First-principles data

crystal & case & functional & remark & result \\
\hline
NH₃* → NH₂* + H* on Ir(211) at a MeCp precoverage of 1.6 nm⁻² & slab cell with a surface area of 1.82 nm² & RPBE//rev-vdW-DF2 & the clean surface's cell may differ in width & E_TS(covered) − E_TS(clean), both relative to the gas phase 0.29 eV \\
Ge–Si oxidation by H₂O₂(aq) in SiGe modeled as the Ge(OH)F₂-SiH₃ cluster & extra explicit H2O: 3, etchant: 1 mol/L, reaction type: multistep oxidation & ωB97M-V/C-PCM//B3LYP-D4 & this method missed its lab check; no saddle was found, so a constrained structure stands in for it & Gibbs energy of the first transition state relative to the separated reactants (Si-O forms, Ge-Si breaks and H transfer, 25 °C) 33.0 kJ/mol \\
Mg1 O1 & substitutional N impurity at the O site next to a substitutional Na impurity at the Mg site, charge 0, spin 1, about C2v symmetry, nucleus: O with 6 Mg at 2.09 to 2.15 Å, 2.92 Å from the atom with the most spin, mean of 2 alike & r²SCAN on HSE06 geometries & in a test radical the isotropic part was over 25% off the all-electron value & ¹⁷O A_iso -5.50 MHz; anisotropic ¹⁷O hyperfine coupling constant b (A∥ = a + 2b) -5.38 MHz \\
4H-SiC & substitutional S impurity at the C site next to interstitial H, at the k site of C, total magnetic moment 0 μ_B for q = +3 and 1 μ_B for q = +2 & HSE & it has rearranged away from the named sites; one charge is never the lowest (negative U); the pair isn't bound at some charges & (+3/+2) level relative to the valence band maximum 1.53 eV; (+3/+2) level's depth below the conduction band minimum 1.61 eV \\